DFT results

Formula, System, Method, Remark, Result
bixbyite Y2O3, "defect pair of N substituting for O and an O-site vacancy (NO–VO), charge 0, spin 1/2, about C1 symmetry", DD-PBE0 on HSE06 geometries, -, combined contribution of all nitrogen atoms to the net spin magnetisation 0.03 electrons; combined contribution of all oxygen atoms to the net spin magnetisation 0.23 electrons; combined contribution of all yttrium atoms to the net spin magnetisation 0.73 electrons
zinc replacing molybdenum at a (112)[1-10] symmetrical tilt boundary in C11b MoSi2, 1.22 solute atoms per nm², DFT-r2SCAN, not checked against measurements, "most-stable-site segregation energy, bulk MoSi2 same-site reference, negative when bound -0.85 eV"
a Si vacancy near the interface of HfO2 on Si(001), "1.6 Å into the Si from interface 2, the lower (001) face of Si against HfO2, at a site bonded to 4 Si", DFT-HSE06, one site in one model; includes a wider rearrangement of the stack; a charge may be bound only by the small cell; this method missed its lab check, "ε(-1/-2) − E_VBM, Si 1.02 eV; thermodynamic transition level (-1/-2), energy below the conduction band minimum of Si 0.11 eV; E_t − E_v (-1/-2), a-HfO2 3.87 eV; E_C − E_t (-1/-2, a-HfO2) 1.69 eV"
gas-phase conversion of SiCl(CH3)(NH2)2 to SiCl(NH2)3 via protonolysis by NH3 with release of CH4, -, r²SCAN-D4//ωB97X-D3(BJ), the same calculation in ωB97M-V missed its lab check on activation energies, activation enthalpy at 298 K relative to the separated reactants on the singlet surface 140.8 kJ mol⁻¹